Task: estimate the r2SCAN result for the (0 1 1) face of MnP-type NiSi.
Answer: r2SCAN activation energy for NH3 dissociation from the gas phase 0.00 eV, r2SCAN NH3* dissociation barrier 0.77 eV, r2SCAN saddle-point energy for NH3 dissociation -0.15 eV, adsorption energy of intact NH3 (r²SCAN) -0.92 eV and r2SCAN dissociative adsorption energy of NH3 (adjacent fragments) -1.69 eV